Simulation summary

GaAgPdBa (R3m) was studied in PBEsol, where its density of states within about 0.2 eV of the Fermi level equals 0.585 states/eV per atom, its mean Fermi velocity equals 5.163 10⁵ m/s, its shear modulus (Hill average) equals 19.87 GPa, its Young's modulus (Hill average) equals 53.09 GPa, its elastic constant C11 equals 101.6 GPa and its elastic constant C12 equals 50.66 GPa. Within TM, CoNbTiSi₂ (I4̄m2) (under 2.5 GPa pressure) is found to have a density of states within about 0.2 eV of the Fermi level of 0.724 states/eV per atom, a spin polarisation near the Fermi level of 6.58 % and a largest spin moment on one atom of 1.232 μB. LaGe₂Al₂ (I4/mmm) was studied in HISS, where its density of states within about 0.2 eV of the Fermi level equals 0.312 states/eV per atom. Within OFR2, LaSr4 (R-3m) is found to have a density of states within about 0.2 eV of the Fermi level of 1.353 states/eV per atom. dhcp Pd (uniaxial strain ε = -1.6% along [112̄0]) was studied in HSE12s, where its density of states within about 0.2 eV of the Fermi level equals 0.961 states/eV per atom, its mean Fermi velocity equals 3.844 10⁵ m/s, its energy relative to the unstrained cell equals -21.16 meV/atom and its uniaxial stress, positive in tension equals 3.853 GPa. Within vdW-DF-cx, Sc2IrAg (Fm-3m) is found to have a density of states within about 0.2 eV of the Fermi level of 0.618 states/eV per atom and a mean Fermi velocity of 4.763 10⁵ m/s. Within PBEsol, Pt₂Co₃Fe (P2/m) is found to have a density of states within about 0.2 eV of the Fermi level of 1.101 states/eV per atom, a spin polarisation near the Fermi level of -56.91 %, a shear modulus (Hill average) of 103.4 GPa, a Young's modulus (Hill average) of 270.6 GPa, a largest spin moment on one atom of 2.764 μB and a Poisson's ratio (Hill average) of 0.308. PdLaGe₂Si (I4mm) (+2% (100) biaxial strain) was studied in MS2, where its density of states within about 0.2 eV of the Fermi level equals 0.254 states/eV per atom. Sn₂PtEuSi (I4mm) was studied in LDA (VWN), where its density of states within about 0.2 eV of the Fermi level equals 0.602 states/eV per atom, its spin polarisation near the Fermi level equals 52.96 % and its largest spin moment on one atom equals 6.734 μB. ordered ZnSe₀.₂₅Te₀.₇₅ (P4/mmm) was studied in PBEsol, where its density of states within about 0.2 eV of the Fermi level equals 0.432 states/eV per atom, its shear modulus (Hill average) equals 30.82 GPa, its Young's modulus (Hill average) equals 80.01 GPa, its elastic constant C11 equals 109.2 GPa, its elastic constant C12 equals 56.52 GPa and its elastic constant C13 equals 40.14 GPa. MoRuIrO6 (P3m1) (+0.5% biaxial strain in the (0001) plane) was studied in r2SCAN, where its density of states within about 0.2 eV of the Fermi level equals 0.247 states/eV per atom, its spin polarisation near the Fermi level equals 10.35 %, its largest spin moment on one atom equals 1.367 μB, its energy relative to the unstrained cell equals 0.829 meV/atom and its mean in-plane stress, positive in tension equals 2.746 GPa. Ni₆GeAs (P4/mmm) (at the lattice parameters of Ni₆SnAs) was studied in rev-vdW-DF2, where its density of states within about 0.2 eV of the Fermi level equals 0.715 states/eV per atom. Within HSE06, NbTiLu₂Ge₂ (P4̄m2) is found to have a density of states within about 0.2 eV of the Fermi level of 0.481 states/eV per atom, a shear modulus (Hill average) of 66.88 GPa, a Young's modulus (Hill average) of 166.0 GPa, an elastic constant C11 of 165.6 GPa, an elastic constant C12 of 94.13 GPa and an elastic constant C13 of 58.00 GPa. Within HSE06, TiTaGaC (P-3m1) (+3% biaxial strain in the (0001) plane) is found to have a density of states within about 0.2 eV of the Fermi level of 0.275 states/eV per atom, an energy relative to the unstrained cell of 28.80 meV/atom and a mean in-plane stress, positive in tension of 10.30 GPa. CuRh₃ (P4/mmm) (at the lattice parameters of Ag₃Cu) was studied in MS0, where its density of states within about 0.2 eV of the Fermi level equals 1.095 states/eV per atom. Within PBEsol, PtRu (P4/mmm) (strained +6.75% in shear between [100] and [001]) is found to have a density of states within about 0.2 eV of the Fermi level of 1.392 states/eV per atom, a mean Fermi velocity of 4.768 10⁵ m/s, an energy relative to the unstrained cell of 44.00 meV/atom and a shear stress of 14.61 GPa. Within v2-sregTM, Ir₂Ti₃Si₃ (P6̄2m) is found to have a density of states within about 0.2 eV of the Fermi level of 0.683 states/eV per atom. SnAg₂CuAu₂ (R3m) was studied in PBEsol, where its density of states within about 0.2 eV of the Fermi level equals 0.345 states/eV per atom. AlCoRuHf (F4̄3m) (at the lattice parameters of HfRuIrAl) was studied in HLE17 (remark: doubtful: the cells may be in different spin or electronic states, so their differences needn't come from the stated change), where its density of states within about 0.2 eV of the Fermi level equals 0.299 states/eV per atom. MgYAuCu (F-43m) was studied in PBEsol, where its density of states within about 0.2 eV of the Fermi level equals 0.654 states/eV per atom, its mean Fermi velocity equals 5.606 10⁵ m/s, its shear modulus (Hill average) equals 20.87 GPa, its Young's modulus (Hill average) equals 57.96 GPa, its elastic constant C11 equals 113.8 GPa and its elastic constant C12 equals 72.90 GPa. Cd₃Ir₂Fe (P4/mmm) (at the lattice parameters of FeIr₂Al₃) was studied in MS2, where its density of states within about 0.2 eV of the Fermi level equals 0.427 states/eV per atom, its spin polarisation near the Fermi level equals -39.32 % and its largest spin moment on one atom equals 2.381 μB. Nb4SnC2P (P-6m2) was studied in r2SCAN, where its density of states within about 0.2 eV of the Fermi level equals 0.416 states/eV per atom. Within TM, SnCoMn₂ (F4̄3m) is found to have a density of states within about 0.2 eV of the Fermi level of 1.266 states/eV per atom, a mean Fermi velocity of 2.203 10⁵ m/s, a spin polarisation near the Fermi level of -58.49 % and a largest spin moment on one atom of 3.127 μB. Ni₃IrHf₂ (R3̄m) was studied in HISS, where its density of states within about 0.2 eV of the Fermi level equals 0.510 states/eV per atom. Zr₃ScC (Pm3̄m) (at the lattice parameters of ScZr₃O) was studied in LDA (remark: doubtful), where its density of states within about 0.2 eV of the Fermi level equals 0.888 states/eV per atom. Co₃Mo (Pm3̄m) was studied in LAK, where its density of states within about 0.2 eV of the Fermi level equals 0.917 states/eV per atom, its mean Fermi velocity equals 3.080 10⁵ m/s, its spin polarisation near the Fermi level equals 0.27 % and its largest spin moment on one atom equals 2.149 μB. In₅NAs₄ (Imm2) was studied in TM, where its density of states within about 0.2 eV of the Fermi level equals 0.029 states/eV per atom. B2 RuSi was studied in rev-vdW-DF2, where its density of states within about 0.2 eV of the Fermi level equals 0.119 states/eV per atom. Within LDA (VWN), In₂Sn₂STe₄ (P3̄m1) is found to have a density of states within about 0.2 eV of the Fermi level of 0.200 states/eV per atom. Zr₃Te₅Se (R3) was studied in r²SCAN+SOC, where its density of states within about 0.2 eV of the Fermi level equals 0.228 states/eV per atom. ZnNiNa₂O₄ (P2/m) (+2.4% uniaxial deformation along [100], cell otherwise fixed) was studied in r²SCAN+rVV10, where its density of states within about 0.2 eV of the Fermi level equals 0.241 states/eV per atom, its energy relative to the unstrained cell equals 4.121 meV/atom and its uniaxial stress, positive in tension equals 5.468 GPa. Within r2SCAN, W₂ZrS₂Se₄ (P3̄m1) is found to have a density of states within about 0.2 eV of the Fermi level of 0.321 states/eV per atom.